Calculated properties

Crystal  Symmetry  Theory  Result
SrCu4Ga2  I4/mcm  r²SCAN  real part of the dielectric function at 633 nm -6.3; imaginary permittivity ε″ at 633 nm 8.4
Cs2 K1 Sb2 Sc1  #72  r2SCAN+rVV10  me* 4.20 m0